DFT results

* H adatom on the Al-terminated RuAl(100) surface, H adlayer at 9.8 at./nm² (7 at./cell), energetically preferred site of the most weakly held atom, rest of the layer still on the surface: rev-vdW-DF2 vibrational frequency of H in the fixed host (lowest of three modes) 406 cm⁻¹, vibrational frequency of H in the fixed host (middle of three modes) 636 cm⁻¹, vibrational frequency of H in the fixed host (highest of three modes) 1717 cm⁻¹
* transition state for H diffusion into Al(111), 2.0 × 10¹⁴ H atoms/cm², between the preferred subsurface site in the top 2.15 Å and the preferred site 2.15–4.3 Å deep: rev-vdW-DF2 vibrational frequency of H in the fixed host (lower of two modes across the path) 1061 cm⁻¹, vibrational frequency of H in the fixed host (higher of two modes across the path) 1073 cm⁻¹